Simulation summary

r2SCAN+rVV10 predicts that a metal–ferroelectric–metal stack (P4mm KNbO3 (001) film, CoAl (001) electrodes with Co termination, short-circuited) (17 cation planes thick, ending in NbO2, CsCl-type CoAl strained to fit the film, abrupt single-domain model, at the interface that the polarization points away from) (remark: not checked against measurements) has a 2D density of O(film)···Co(electrode) close contacts of 12.7 per nm², a closest O(film)···Co(electrode) contact of 1.89 Å, a mean contact distance between the film's oxygen and the electrode's cobalt atoms of 1.89 Å, a 2D density of Nb(film)···Co(electrode) close contacts of 25.4 per nm², a closest Nb(film)···Co(electrode) contact of 2.76 Å and a mean contact distance between the film's niobium and the electrode's cobalt atoms of 2.76 Å.
r2SCAN+rVV10 gives a metal–ferroelectric–metal stack (P4mm PbTiO3 (001) film, CoAl (001) electrodes with Co termination, short-circuited) (17 cation planes thick, ending in PbO, CsCl-type CoAl strained to fit the film, abrupt single-domain model, at the interface that the polarization points away from) (remark: not checked against measurements) a 2D density of O(film)···Co(electrode) close contacts of 6.6 per nm², a closest O(film)···Co(electrode) contact of 1.80 Å, a mean contact distance between the film's oxygen and the electrode's cobalt atoms of 1.80 Å, a 2D density of Pb(film)···Co(electrode) close contacts of 6.6 per nm², a closest Pb(film)···Co(electrode) contact of 2.47 Å and a mean contact distance between the film's lead and the electrode's cobalt atoms of 2.47 Å.